Simulation summary

formula  symmetry  functional  remark  energy of mixing from Sn2PtSe6 and Ti2PtSe6 in the P-31m structure [meV/atom]
trigonal PtSnTiSe₆  P312  hybrid DFT (HSE06)  doubtful: it includes the strain energy of another functional's geometry  60.05